Calculated properties

orthorhombic Mn$_{5}$Rh [Cmmm]; r2SCAN; calculated band-gap energy: 0.0 eV
tetragonal NaCa$_{2}$PuF$_{8}$ [I4/mmm]; r2SCAN+U; calculated band-gap energy: 2.0 eV
KNa2AlH6 [R3]; HSE06; calculated band-gap energy: 3.9 eV
Hf3ZrN4 [Pm-3m]; HSE06; calculated band-gap energy: 0.0 eV
tetragonal Ti$_{8}$AgZn$_{3}$ [P4/mmm]; r2SCAN; calculated band-gap energy: 0.0 eV
monoclinic Na$_{2}$Li$_{3}$IrO$_{6}$ [C2/m]; HSE06; calculated band-gap energy: 0.6 eV
21H-SiC; HSE06; calculated band-gap energy: 2.5 eV [experiment: SiC (4H, P63mc): band gap 3.25 eV (300 K)]
BaCuRuF7 [Cc]; HSE06; calculated band-gap energy: 2.6 eV
monoclinic Fr$_{2}$VTeSe$_{2}$ [C2/m]; HSE06; calculated band-gap energy: 2.0 eV
Rb3Ag2NpBr9 [P-3m1]; HSE06; calculated band-gap energy: 1.3 eV
orthorhombic KCaCuF$_{6}$ [Imma]; HSE06; calculated band-gap energy: 3.5 eV
triclinic Cs$_{2}$KCmF$_{6}$ [P$\bar{1}$]; HSE06; calculated band-gap energy: 6.0 eV
tetragonal Fr$_{2}$RbNiF$_{6}$ [I4/mmm]; HSE06; calculated band-gap energy: 3.1 eV
orthorhombic WCr$_{2}$Si$_{6}$ [C222]; r2SCAN; calculated band-gap energy: 0.4 eV
tetragonal K$_{2}$MgSnO$_{4}$ [I$\bar{4}$]; HSE06; calculated band-gap energy: 4.4 eV
triclinic MgIn$_{2}$Se$_{4}$ [P$\bar{1}$]; HSE06; calculated band-gap energy: 1.8 eV
AmS2 [P21/c]; HSE06; calculated band-gap energy: 0.4 eV
rhombohedral Li$_{2}$SrCu$_{2}$Sb$_{2}$ [R$\bar{3}$m]; r2SCAN; calculated band-gap energy: 0.0 eV
MnSn4Te5 [I4]; r2SCAN+rVV10; calculated band-gap energy: 0.2 eV
tetragonal BaIr$_{2}$GaGe [I4mm]; r2SCAN; calculated band-gap energy: 0.0 eV
PbPtTeO6 [P-31c]; HSE06; calculated band-gap energy: 3.2 eV
monoclinic C$_{14}$H$_{12}$Fe$_{2}$N$_{2}$O$_{6}$ [P2$_{1}$/c]; HSE06; calculated band-gap energy: 3.5 eV
monoclinic C$_{14}$H$_{12}$Ag$_{2}$N$_{2}$O$_{4}$ [C2/c]; HSE06; calculated band-gap energy: 3.2 eV
cubic ordered Hf$_{0.5}$Ti$_{0.5}$Fe$_{2}$ [F$\bar{4}$3m]; HSE06; calculated band-gap energy: 0.0 eV